First-principles data

Q: What does r²SCAN ΔSCF on r²SCAN+rVV10 geometries give for a surface Cu atom (bonded to O; 2.8 Å below the adsorbate-free surface's top heavy atom) beside reacted Si2Cl6 (split into Cl4Si2 (on Cu and O) and 2 × Cl (on Cu)) on clean (111)-oriented Cu$_{2}$O surface (surface coverage 0.81 nm⁻²) (remark: its lab check passed, but had no case like this; another termination may be more stable; the surface is metastable, as it has a lower form; other products may be lower; less sure for a transition metal in a compound)?
A: The initial-state contribution to the substrate-referenced copper 2p3/2 binding-energy shift is -0.25 eV.